We ran HSE12s on a (10-10) film of CuNi₂Co₂ (with a thickness of about 8 Å, orientation given in the ordered crystal's own axes) and found that its net magnetic moment μ is 1.31 Bohr magnetons per atom.
When the (100) surface of SrCuMnGe2 (space group I-4m2) (8.4 Å film) is calculated with GGA-PBEsol, the net magnetic moment μ is 0.67 Bohr magnetons per atom.
When Ga₄Pt₆CaSr (space group P6/mmm, #191) is calculated with HSE, the stiffness matrix element C44 is 63.80 GPa, the Γ-point frequency of the computational cell's topmost phonon branch is 269.1 cm^-1, the mixing energy relative to SrPt₃Ga₂ and CaPt₃Ga₂ in the P6/mmm structure is 0.413 meV/atom, the VRH Poisson's ratio is 0.278, the longitudinal wave velocity of the polycrystalline aggregate is 4.474 km s⁻¹ and the transverse wave speed cT in a polycrystalline solid is 2.482 km s⁻¹.
We ran GGA-PBEsol on a (100) film of AgMgSr₆ (film thickness ca. 9 Å, Miller indices {110} in the underlying tetragonal lattice, Zn substitution at the outermost Mg positions) and found that its density of electronic states g(E) within roughly 0.2 eV on either side of the Fermi level is 1.122 states/eV per atom.
When Si_Al (14-fold site) in Al₂Cu₄TiSc (space group P4/mmm, #123) (site fraction 1/8) is calculated with HSE (remark: doubtful: it includes the strain energy of another functional's geometry), the ΔE_sub is 0.43 eV.
We ran HSE on Si_Ge (9-fold site) in Pt₅Ta₄Ge₅ (space group P1, #1) (site fraction 1/10) (remark: doubtful: it includes the strain energy of another functional's geometry) and found that its ΔE_sub is -0.18 eV.
When a (10-10)-oriented Ag₃Pd₂Mg₃ surface (space group P-62m, #189) (18.8 Å thin film) is calculated with r²SCAN, the surface formation energy is 1.27 J m⁻².
We ran DD-PBE0+SOC on S_Te⁰ (next to 4 Cd) in Cd₅PbS₃Te₃ (space group Cm, #8) (36-atom supercell) and found that its calculated widest DOS gap near the Fermi level EF is 1.484 eV and its calculated gap between the highest occupied and lowest unoccupied levels is 1.484 eV.
We ran r²SCAN on V_Ca⁰ in Ir₂ZrCa (space group P4/mmm, #123) (32-atom supercell) and found that its density of electronic states g(E) within roughly 0.4 eV on either side of the Fermi level is 0.370 states/eV per atom.
We ran DFT-LDA on SrAs₃ (space group C2/m, #12) and found that its volume is 23.5 Å3/atom.
When Bi₅SbTe₄S₅ (space group Cm, #8) is calculated with DFT-LDA (remark: doubtful: it includes the strain energy of another functional's geometry), the heat of formation is -0.28 eV atom⁻¹.
When InPt₂Sc₃ (space group P4/mmm, #123) is calculated with r²SCAN, the volume is 19.4 Å3/atom.
We ran r²SCAN+rVV10 on a neutral F vacancy (site 2 of 3) in Li2MoOF5 (space group Cm) (27-atom cell) and found that its total spin magnetic moment of the cell is 4 μB.
When VTiGe (space group P4/nmm, #129) is calculated with DFT-LDA, the density of electronic states g(E) within roughly 0.4 eV on either side of the Fermi level is 0.621 states/eV per atom.
We ran vdW-DF on vacancy-ordered double perovskite TiRb₂Br₆ and found that its volume is 35.5 Å3/atom.
We ran r²SCAN+D3(BJ)-ATM+SOC on a (11-20)-oriented ThNa₂F₆ surface (space group P-31m, #162) (5.6 Å thin film) and found that its surface formation energy is 0.43 J m⁻².
We ran rSCAN on V_Pd⁰ in PdNb₂Zr₂ (space group I4/mmm, #139) (25-atom supercell) and found that its density of electronic states g(E) within roughly 0.4 eV on either side of the Fermi level is 0.946 states/eV per atom.
When MnMgRbCsF₆ (space group Pmmm, #47) is calculated with r²SCAN, the net magnetic moment μ is 0.50 Bohr magnetons per atom.
When a (11-20) film of AlGa₂Ni₂ (roughly 8 angstroms thick, using the ordered phase's crystallographic axes, outermost aluminum atoms replaced by tin) is calculated with HISS, the density of electronic states g(E) within roughly 0.2 eV on either side of the Fermi level is 0.298 states/eV per atom.
When Sc3RuPt2 (space group P4/mmm) is calculated with optPBE-vdW, the density of electronic states g(E) within roughly 0.2 eV on either side of the Fermi level is 0.398 states/eV per atom.
When LuSr₅O₁₂ (space group Pm, #6) (well-separated dopants) is calculated with HSE, the calculated widest DOS gap near the Fermi level EF is 4.284 eV and the calculated gap between the highest occupied and lowest unoccupied levels is 4.284 eV.
We ran r²SCAN on RuTiSr₂O₆ (space group P4/mmm, #123) and found that its density of electronic states g(E) within roughly 0.4 eV on either side of the Fermi level is 0.361 states/eV per atom.
When V_Ga⁰ (next to 6 Hf and 8 Pd) in Ga₂Pd₃Hf (space group P-3m1, #164) (36-atom supercell) is calculated with r²SCAN, the density of electronic states g(E) within roughly 0.4 eV on either side of the Fermi level is 0.418 states/eV per atom.
When Cu_Cd (site 2 of 3) in Cd₇MgO₈ (space group P3m1, #156) (site fraction 1/21) is calculated with HSE12s (remark: doubtful), the total spin magnetic moment of the cell is 1 μB.